{"compound": "Cu(001) coating on rock salt-structured CaO(001)", "method": "r²SCAN+rVV10", "remark": "this method failed a lab check: a work of adhesion's change between two substrates", "W_sep [J/m²]": 0.830, "min(W_sep, 2γ_metal) [J/m²]": 0.834, "wetting angle θ [deg]": 126}
{"compound": "P4/mmm TiAl(101) with a C2/m Pt₃Si(111̄) overlayer", "method": "r²SCAN+rVV10", "W_sep [J/m²]": 4.58, "minimum interfacial distance [Å]": 2.41, "ΔΦ (Pt₃Si relative to TiAl) [eV]": 0.912}
{"compound": "P4mm BaTiO3(110) on Fm-3m PbS(100), fit 2", "method": "r²SCAN+rVV10", "W_sep [J/m²]": 0.648, "minimum interfacial distance [Å]": 2.34, "interfacial dipole shift [eV]": -0.602}
{"compound": "Fm3̄m Cu(100) with a P2₁/m MoTe₂(001) overlayer, fit 2", "method": "r²SCAN+rVV10", "W_sep [J/m²]": 1.13, "minimum interfacial distance [Å]": 2.52, "ΔΦ (MoTe₂ relative to Cu) [eV]": 0.0552}
{"compound": "I4̄2d CuInS₂(110) with a Fm3̄m Rb₂O(110) overlayer", "method": "r²SCAN+rVV10", "W_sep [J/m²]": 1.01, "minimum interfacial distance [Å]": 1.98, "interfacial dipole shift [eV]": -2.10}
{"compound": "Immm Sr₂PdO₃(001) with a P3̄m1 HfS₂(0001) overlayer", "method": "r²SCAN+rVV10", "W_sep [J/m²]": 0.594, "minimum interfacial distance [Å]": 3.10, "interfacial dipole shift [eV]": 2.53}
{"compound": "R-3m GeSb2Te4(0001) on P63/mmc BaAgSb(0001)", "method": "r²SCAN+rVV10", "W_sep [J/m²]": 0.485, "minimum interfacial distance [Å]": 3.31, "interfacial dipole shift [eV]": 2.53}
{"compound": "P3̄m1 TiS₂(0001) with a Fm3̄m YP(100) overlayer", "method": "r²SCAN+rVV10", "remark": "this method failed a lab check: work of separation", "W_sep [J/m²]": 0.681}
{"compound": "I4₁/amd TbVO₄(100) with a R3̄m Bi₂Se₃(0001) overlayer", "method": "r²SCAN+rVV10", "W_sep [J/m²]": 0.304, "minimum interfacial distance [Å]": 3.00, "interfacial dipole shift [eV]": -0.180}
{"compound": "Pm-3m CoGa(111) on F-43m AlAs(111)A, fit 2", "method": "r²SCAN+rVV10", "remark": "this method failed a lab check: work of separation", "W_sep [J/m²]": 2.94}
{"compound": "P4̄m2 InGaP₂(001) [zincblende (100)] with a Fm3̄m MgSe(100) overlayer, fit 3", "method": "r²SCAN+rVV10", "W_sep [J/m²]": 0.975, "minimum interfacial distance [Å]": 2.61, "interfacial dipole shift [eV]": -0.817}
{"compound": "R3̄m RbLaO₂(101̄4) with a Fm3̄m Rh(100) overlayer", "method": "r²SCAN+rVV10", "remark": "this method failed a lab check: work of separation", "W_sep [J/m²]": 1.22}
{"compound": "Im-3m Ta(110) on R3c LiNbO3(11-20)", "method": "r²SCAN+rVV10", "remark": "this method failed a lab check: work of separation", "W_sep [J/m²]": 2.77}
{"compound": "Fd3̄m Ge(100) with a Pnnm RuAs₂(101) overlayer", "method": "r²SCAN+rVV10", "W_sep [J/m²]": 1.84, "minimum interfacial distance [Å]": 2.45, "interfacial dipole shift [eV]": 0.199}
{"compound": "P-3m1 CaMg2As2(0001) on Pm-3m SrTiO3(110)", "method": "r²SCAN+rVV10", "W_sep [J/m²]": 0.923, "minimum interfacial distance [Å]": 1.96, "interfacial dipole shift [eV]": 0.110}
{"compound": "P4̄m2 Ga₂AsP(100) [zincblende (110)] with a C2/m NbAs₂(001) overlayer", "method": "r²SCAN+rVV10", "remark": "this method failed a lab check: work of separation", "W_sep [J/m²]": 1.95}